Within HSE, an In atom occupying a Cd lattice site (In(Cd)) in Zn7CdSe8 (F-43m) (remark: further charges may be stable) is found to have a transition level above valence band (+1/0) of 2.19 eV.
Interstitial N in GaAl3N4 (P-43m) was studied in r²SCAN with HSE06 band edges (remark: further charges may be stable), where its transition level above valence band (+3/+2) equals 0.13 eV.
Substitutional P (P(Si)) in open-framework elemental silicon (Si24) (8f site, fractional coordinates 0, 0.03, 0.09) was studied in r²SCAN with HSE06 band edges (remark: further charges may be stable), where its transition level above valence band (+1/0) equals 1.00 eV and its transition level below conduction band (+1/0) equals 0.03 eV. In the lab, Si (Fd-3m) shows a defect level above the valence band of 1.056 eV (for P, donor). In the lab, Si (phase not stated) shows a defect level below the conduction band of 0.045 eV (for P, 20 K, donor, photo-ionization continuum onset, approximate, infrared absorption).
Within HSE, an In-on-Cu antisite defect (In(Cu)) in InCu2BSe4 (I-4) (crystallographic site 2c, frac. coords. [0, 0.5, 0.25]) is found to have a transition level above valence band (+2/+1) of 1.00 eV, a transition level below conduction band (+2/+1) of 0.72 eV, a transition level above valence band (+1/0) of 1.00 eV and a transition level below conduction band (+1/0) of 0.71 eV.
A Co atom occupying a Zr site (Co(Zr)) in a-O66.67Zr33.33 (average over sites) was studied in HSE (remark: this method failed its lab check; a learned potential made the glass), where its transition level above valence band (-1/-2) equals 2.20 eV, its transition level below conduction band (-1/-2) equals 3.00 eV, its transition level above valence band (-2/-3) equals 5.04 eV and its transition level below conduction band (-2/-3) equals 0.17 eV.
A Fe atom occupying a Ga lattice site (Fe(Ga)) in GaCa6N5 (P6_3/mcm) was studied in r²SCAN with HSE06 band edges (remark: further charges may be stable), where its transition level above valence band (+2/+1) equals 0.13 eV.
Within r²SCAN with HSE06 band edges, a Cr atom occupying a Ti lattice site (Cr(Ti)) in TiSrN2 (P4/nmm) (remark: further charges may be stable) is found to have a transition level above valence band (+2/+1) of 0.36 eV and a transition level below conduction band (+1/0) of 0.26 eV.
Within r²SCAN with HSE06 band edges, Mn on Al's site in CaAl2SiO6 (Cc) (site 4a at 0.3 0.4 0.97) (remark: further charges may be stable) is found to have a transition level above valence band (+1/0) of 3.10 eV, a transition level below conduction band (+1/0) of 3.54 eV, a transition level above valence band (0/-1) of 4.17 eV and a transition level below conduction band (0/-1) of 2.47 eV.
Within r²SCAN with HSE06 band edges, a Nb atom occupying a Th lattice site (Nb(Th)) in Th2NaK3O6 (C2/c) (4e site (0, 0.25, 0.25)) is found to have a transition level above valence band (+1/0) of 4.29 eV, a transition level below conduction band (+1/0) of 0.97 eV, a transition level above valence band (0/-1) of 4.88 eV and a transition level below conduction band (0/-1) of 0.38 eV.
Within DD-RSH-CAM, a vacant Te site (Va(Te)) in SnCa3Te4 (P4/mmm) (Wyckoff position 1d (0.5, 0.5, 0.5)) is found to have a transition level above valence band (-1/-2) of 0.95 eV and a transition level below conduction band (-1/-2) of 0.00 eV.
A Cr atom occupying a Hf lattice site (Cr(Hf)) in HfBi2CaO6 (R3) was studied in r²SCAN with HSE06 band edges (remark: further charges may be stable), where its transition level above valence band (-1/-4) equals 3.45 eV and its transition level below conduction band (-1/-4) equals 0.84 eV.
The complex formed by a Sr atom occupying a La lattice site and a N atom occupying an O lattice site (Sr(La)–N(O)) in rhombohedral lanthanum aluminum oxide was studied in HSE (remark: N_O–Sr_La(+5) may not be converged), where its transition level above valence band (+5/+3) equals 0.45 eV and its transition level below conduction band (+5/+3) equals 5.02 eV.
An O atom occupying a P lattice site (O(P)) in CoSb2-type rhodium diphosphide (4e site (0.34, 0.62, 0.13)) was studied in HSE (remark: further charges may be stable), where its transition level above valence band (+1/0) equals 0.38 eV and its transition level below conduction band (+1/0) equals 0.44 eV.
A vacant S site (Va(S)) in Ga2CuAsS2 (I-4m2) was studied in HSE, where its transition level above valence band (0/-1) equals 0.54 eV, its transition level below conduction band (0/-1) equals 0.62 eV, its transition level above valence band (-1/-2) equals 1.12 eV and its transition level below conduction band (-1/-2) equals 0.04 eV.
Zn vacancy in MgZnSeS (R3m) was studied in DD-RSH-CAM (remark: further charges may be stable), where its transition level above valence band (+3/+2) equals 0.06 eV.
A vacant O site (Va(O)) in indium orthoniobate (InNbO4) (C2/m) (atomic position 4i: 0.13, 0, 0.99) was studied in DD-RSH-CAM, where its transition level above valence band (-1/-2) equals 5.37 eV and its transition level below conduction band (-1/-2) equals 1.13 eV.
A Co atom occupying a Mg lattice site (Co(Mg)) in Zn7MgO8 (Cm) was studied in r²SCAN with HSE06 band edges, where its transition level above valence band (+2/+1) equals 0.38 eV.
Within r²SCAN with HSE06 band edges, La on Ba's site in Ba2InGaO5 (Imma) (remark: further charges may be stable) is found to have a transition level above valence band (+1/0) of 2.89 eV and a transition level below conduction band (+1/0) of 0.02 eV.
Within HSE, a P atom occupying a Si lattice site (P(Si)) in argyrodite Cu8SiSe6 (Pmn2_1) (remark: By its imaginary polar vibration the perfect crystal would distort at 0 K, and these numbers are for the undistorted form) is found to have a transition level above valence band (+1/-1) of 1.13 eV and a transition level below conduction band (+1/-1) of 0.16 eV.
A Nb atom occupying a Zr lattice site (Nb(Zr)) in zirconium tungstate (ZrW2O8) (P2_13) was studied in r²SCAN with HSE06 band edges, where its transition level above valence band (+1/0) equals 3.89 eV, its transition level below conduction band (+1/0) equals 1.29 eV, its transition level above valence band (0/-1) equals 4.59 eV, its transition level below conduction band (0/-1) equals 0.59 eV, its transition level above valence band (-1/-2) equals 5.11 eV and its transition level below conduction band (-1/-2) equals 0.07 eV.
Within r²SCAN, a Ni atom occupying a Si site (Ni(Si)) in a-Hf16.67O66.67Si16.67 (average over sites) (remark: the same calculation in HSE06 failed its lab check; a learned potential made the glass) is found to have a transition level above valence band (0/-1) of 0.80 eV, a transition level above valence band (-1/-2) of 2.31 eV and a transition level above valence band (-2/-3) of 4.42 eV.
Interstitial Cu in In3PO4 (P63) was studied in HSE (remark: further charges may be stable), where its transition level above valence band (+1/-1) equals 0.99 eV and its transition level below conduction band (+1/-1) equals 0.19 eV.